Computed values

When an O vacancy holding one H in amorphous In-Al-Zn oxide (In:Al:Zn = 3:1:2) (charge -1, with H bonded to Al at 1.65 Å, Al at 1.67 Å, and 2.65 Å from the nearest O) is calculated with r2SCAN meta-GGA (remark: a learned potential made the glass; this method's wavenumbers just missed their lab check), the highest hydrogen mode frequency, harmonic is 1939 cm^-1 and the q_Bader(H) is -0.83 e.

When interstitial H in amorphous In-Hf-Zn oxide (In:Hf:Zn = 3:1:2) (charge -1, with H bonded to Zn at 1.64 Å, In at 1.94 Å, and 2.73 Å from the nearest O) is calculated with r2SCAN meta-GGA (remark: a learned potential made the glass; this method's wavenumbers just missed their lab check), the highest hydrogen mode frequency, harmonic is 1634 cm^-1 and the q_Bader(H) is -0.47 e.

When a V_O filled by one H in amorphous Sn-Zn-O, Sn:Zn = 1:2 (charge state +1, H bonded to Sn (1.76 Å) and Zn (2.10 Å), closest O 2.56 Å away from H) is calculated with r2SCAN meta-GGA (remark: a learned potential made the glass; this method's wavenumbers just missed their lab check), the highest hydrogen mode frequency, harmonic is 1710 cm^-1 and the q_Bader(H) is -0.42 e.

When interstitial H in amorphous Al-Sn-Zn oxide (Al:Sn:Zn = 1:2:4) (charge -1, with H bonded to Sn at 1.76 Å, and 2.60 Å from the nearest O) is calculated with r2SCAN meta-GGA (remark: a learned potential made the glass; this method's wavenumbers just missed their lab check), the highest hydrogen mode frequency, harmonic is 1719 cm^-1 and the q_Bader(H) is -0.41 e.

When H interstitial in amorphous Sn-Zn-O (Sn:Zn = 1:1) (charge state -1, H bonded to Zn (1.74 Å) and Sn (1.77 Å), closest O 2.40 Å away from H) is calculated with r2SCAN meta-GGA (remark: a learned potential made the glass; this method's wavenumbers just missed their lab check), the highest hydrogen mode frequency, harmonic is 1921 cm^-1 and the q_Bader(H) is -0.45 e.

When hydrogen interstitial defect in amorphous In-Ga-Zn oxide of metal composition In:Ga:Zn = 1:1:2 (charge state -1, H bonded to Zn (1.61 Å) and Ga (1.76 Å), closest O 2.36 Å away from H) is calculated with r2SCAN meta-GGA (remark: a learned potential made the glass; this method's wavenumbers just missed their lab check), the highest hydrogen mode frequency, harmonic is 1801 cm^-1 and the q_Bader(H) is -0.46 e.

We ran r2SCAN meta-GGA on H interstitial in amorphous In-Ge-O (In:Ge = 5:1) (two H–In bonds (1.88 Å, 1.95 Å), first O neighbour of H at 2.45 Å, defect in the -1 charge state) (remark: a learned potential made the glass; this method's wavenumbers just missed their lab check) and found that its highest hydrogen mode frequency, harmonic is 1372 cm^-1 and its q_Bader(H) is -0.44 e.

When H interstitial in amorphous In-W-O (In:W = 5:1) (two H–In bonds (1.82 Å, 1.97 Å), first O neighbour of H at 2.57 Å, defect in the -1 charge state) is calculated with r2SCAN meta-GGA (remark: a learned potential made the glass; this method's wavenumbers just missed their lab check), the highest hydrogen mode frequency, harmonic is 1535 cm^-1 and the q_Bader(H) is -0.40 e.